| crystal | space group | case | functional | remark | result |
|---|---|---|---|---|---|
| amorphous In-Ga-Zn oxide (In:Ga:Zn = 5:1:6) | - | O atom (bonded to 3 In and 1 Zn at 2.05 to 2.18 Å), defect-free, quenched sample 1 | LAK on r2SCAN geometries | such values missed their lab check; a learned potential made the glass | electric quadrupole coupling constant C_Q of the O-17 nucleus -1.67 MHz |
| SnTa3S6 | P63/mcm | r2SCAN structure | PBEsol | - | ρ₀λ product along a (constant mean free path approximation) 25.7 ×10⁻¹⁶ Ω m²; ρ₀λ product along c (constant mean free path approximation) 366 ×10⁻¹⁶ Ω m²; ρλ (constant λ, from direction-averaged σ) 37.3 ×10⁻¹⁶ Ω m² |
| a-SiO₂ slab with 4.1 surface OH per nm² | - | MoF6 adsorbed on a full inhibitor layer of butylphosphonic acid (bound by BuPO3H2 + OH* → PC4H10O3* + H2O; 3.4 per nm²), 1.45 nm² of surface per supercell | optB88-vdW//r2SCAN+rVV10 | not checked against measurements; one patch of a glass that a learned potential made; the slab has a lower form | adsorption energy for molecular (undissociated) adsorption, negative if favorable -0.92 eV |
| H-covered InP(001)-2×2 | - | reaction GaCH3(g) + H* → GaH(CH3)* (insertion in a surface bond) at a surface P atom, one H on each dimer, 1.39 nm² cell | transition-state theory on HSE06-D3(BJ)//r2SCAN+rVV10 | not checked against measurements | log10 of the number of barrier crossings per second per free site from the gas at 1 Torr, 400 °C 4.6; log10 of the number of barrier crossings per second per free site from the gas at 1 Torr, 550 °C 4.2; log10 of the number of barrier crossings per second per free site from the gas at 1 Torr, 700 °C 4.0; log10 k_ads→TS (k in s⁻¹) at 400 °C 9.1; log10 k_ads→TS (k in s⁻¹) at 550 °C 9.8; log10 k_ads→TS (k in s⁻¹) at 700 °C 10.2 |
| Si(001)-(2×1):H with one C atom in the nearest like top-layer position not directly bonded to the reaction site, which is itself not part of the H coverage | - | reaction Ge2H6(g) → GeH3* + GeH3* (dissociative adsorption) at the two atoms of one dimer (bare Si and bare Si), slab model with a 2.36 nm² lateral cell | HSE06-D3(BJ)//r2SCAN+rVV10 | r2SCAN+rVV10 missed its lab check on barriers; a lower path may exist | forward reaction barrier from the adsorbed state 0.57 eV; saddle-point energy relative to the separated reactants -0.06 eV; overall barrier height, largest energy difference between any state and a later, higher one 0.57 eV |
| β-Si₃N₄(0001) with surface densities of 6.0 nm⁻² for NH₂ and 6.0 nm⁻² for NH | - | band of the antisymmetric N-H stretch of hydrogen-bonded NH2 bonded to Si (one mode per cell) at the reacting site after the step N-H* + MoF6 → N-MoF5* + HF, computational cell 1.5 nm² in area | rev-vdW-DF2 | the product may have lower forms | mean length of the bonds involved in the stretch 1.022 Å |
| bare (0001)-oriented ruthenium surface | - | C atom (in C2H4; bonded to 2 H and C, and to 2 Ru of the surface; one of 2 alike) of the adsorbed product of the step Et* → CH2=CH2* + H* (earlier: Et is adsorbed alone), adsorbed at an areal density of 0.99/nm² | r2SCAN ΔSCF on r2SCAN+rVV10 geometries | not checked against measurements; the product may have lower forms | C 1s core-level shift (CLS) referenced to C with 3 H and one C as neighbors in the free C₂H₆ molecule, with the surface's pre-adsorption work function added -1.37 eV; initial-state (IS) contribution to the C 1s core-electron binding energy (CEBE) shift from C coordinated by 3 H and one C in gaseous C₂H₆, corrected by adding the adsorbate-free substrate's work function 2.59 eV; final-state contribution to the C 1s core-level shift relative to C bonded to 3 H and C in gas-phase C₂H₆ after adding the work function of the adsorbate-free surface -3.96 eV |
| amorphous InGaO_x (In/Ga = 1/1) | - | O atom (bonded to 1 In and 2 Ga; to 2 In and 2 Ga without the defect; 2.45 Å from the defect) at an O vacancy holding two H (charge +2; as one H on metal and a hydroxyl; the missing O was bonded to 1 In and 2 Ga; nearest metals In at 2.0 Å, Ga at 2.2 Å, Ga at 2.2 Å, Ga at 3.2 Å and In at 3.3 Å) | HSE06 on r2SCAN geometries | such values missed their lab check; a learned potential made the glass; the structure isn't a minimum in HSE06 | electric quadrupole coupling constant C_Q of the O-17 nucleus 4.08 MHz |
| electron-impact ion-pair formation from gas-phase CoCl₂(OH) giving CoCl(OH)⁺ and Cl⁻ | - | - | CCSD(T)//ωB97X-D3(BJ) | not checked against measurements | E_th (thermochemical, 0 K) 8.52 eV |
| CH₃CH₂O/Cu(111) adsorption system | - | - | optB88-vdW//rev-vdW-DF2 | the same calculation in rev-vdW-DF2 missed its lab check | E_form (ref. CH₄(g), H₂O(g), H₂(g)) 1.18 eV |
| non-crystalline In–Ga–Zn oxide with [In]:[Ga]:[Zn] = 1:4:1 | - | O atom (bonded to 3 Ga and 1 Zn; 3.27 Å from the defect) at interstitial H (charge -1; as H on metal; nearest metals Ga at 1.6 Å, Zn at 2.5 Å, Ga at 2.7 Å, In at 2.9 Å and In at 3.3 Å) | HSE06 on r2SCAN geometries | such values missed their lab check; a learned potential made the glass; usually not the lowest form at this charge; the sign means little, as η is near 1 | electric quadrupole coupling constant C_Q of the O-17 nucleus -2.47 MHz |
| the gas-phase reaction CH3CH2OH + SiH(NH2)3 → H2 + Si(NH2)3(OCH2CH3) | - | second reactant: a molecular model of a hydride on nitride; surface modeled: silicon nitride | ωB97X-D3(BJ) | - | internuclear separation of the reacting H–O bond in the first reactant 0.96 Å; Mayer bond order of the reacting H-O bond in the first reactant 0.98; length of the silicon–hydrogen bond that reacts in the second reactant 1.49 Å; BO_Mayer(Si–H) of the reacting bond in reactant 2 0.95; net atomic charge of Si in the second reactant from Hirshfeld analysis 0.42 e |